DFT results

compound  case  functional  remark  result
gas-phase insertion SiH(N(CH3)2)3 + SiCl2 → CH3N(CH3)Si(N(CH3)2)(SiHCl2)N(CH3)CH3  -  r2SCAN-D4//ωB97X-D3(BJ)  the same calculation in ωB97M-V missed its lab check on activation energies  Δ‡H at 298 K (singlet PES, referenced to separated reactants) 6.2 kJ mol⁻¹
protonolysis reaction Al(C2H5)3(g) + PH3(g) → Al(C2H5)2(PH2)(g) + C2H6(g)  -  ωB97M-V//ωB97X-D3(BJ)  this method missed its lab check on activation energies  Δ‡H at 298 K (singlet PES, referenced to separated reactants) 79.5 kJ mol⁻¹
gas-phase abstraction Rh(C2H4)2(acac) + Cl → Rh(CH3C(O)CHC(CH2)O)(C2H4)2 + HCl  acac: acetylacetonate  PW6B95-D3(BJ)//ωB97X-D3(BJ)  the same calculation in ωB97M-V missed its lab check on activation energies; a lower saddle may exist  ΔH‡(298 K) relative to separated reactants on the doublet surface -28.3 kJ mol⁻¹
gas-phase H2O activation by MoBr4 through oxidative addition to yield MoH(OH)Br4  -  PW6B95-D3(BJ)//ωB97X-D3(BJ)  the same calculation in ωB97M-V missed its lab check on activation energies  298 K activation enthalpy for the triplet channel measured from the separated-reactant asymptote 248.8 kJ mol⁻¹
the gas-phase protolysis TiCl4 + CH3SH → Ti(CH3S)Cl3 + HCl  -  ωB97M-V//ωB97X-D3(BJ)  this method missed its lab check on activation energies  Δ‡H at 298 K (singlet PES, referenced to separated reactants) 77.8 kJ mol⁻¹
protolytic ligand substitution of ZrCl4(g) with CH3CH(CH3)OH(g) that produces Zr(CH3CH(CH3)O)Cl3(g) and releases HCl(g)  -  ωB97M-V//ωB97X-D3(BJ)  this method missed its lab check on activation energies  Δ‡H at 298 K (singlet PES, referenced to separated reactants) -8.5 kJ mol⁻¹
gas-phase insertion TaH3Cp2 + SiH2 → TaH2(SiH3)Cp2  -  ωB97M-V//ωB97X-D3(BJ)  this method missed its lab check on activation energies  Δ‡H at 298 K (singlet PES, referenced to separated reactants) -103.1 kJ mol⁻¹
the gas-phase protolysis ZrF4 + HN(CH3)2 → Zr(N(CH3)2)F3 + HF  -  ωB97M-V//ωB97X-D3(BJ)  this method missed its lab check on activation energies; the saddle lies below the separated products  Δ‡H at 298 K (singlet PES, referenced to separated reactants) 75.4 kJ mol⁻¹
protonolysis reaction GeCl3I(g) + HI(g) → GeCl2I2(g) + HCl(g)  -  ωB97M-V//ωB97X-D3(BJ)  this method missed its lab check on activation energies  Δ‡H at 298 K (singlet PES, referenced to separated reactants) 141.4 kJ mol⁻¹
protonolysis reaction Mo(CH3O)2F4(g) + CH3OH(g) → Mo(CH3O)3F3(g) + HF(g)  -  ωB97M-V//ωB97X-D3(BJ)  this method missed its lab check on activation energies  Δ‡H at 298 K (singlet PES, referenced to separated reactants) 38.3 kJ mol⁻¹
protonolysis reaction RuF5(g) + HCOOH(g) → Ru(HCOO)F4(g) + HF(g)  -  PBE0-D3(BJ)//ωB97X-D3(BJ)  the same calculation in ωB97M-V missed its lab check on activation energies  ΔH_act at 298 K (quartet PES, separated reactants as zero) -51.2 kJ mol⁻¹
protonolysis reaction RuF5(g) + CH3OH(g) → Ru(CH3O)F4(g) + HF(g)  -  PW6B95-D3(BJ)//ωB97X-D3(BJ)  the same calculation in ωB97M-V missed its lab check on activation energies; the saddle lies below the separated products  ΔH_act at 298 K (quartet PES, separated reactants as zero) -86.4 kJ mol⁻¹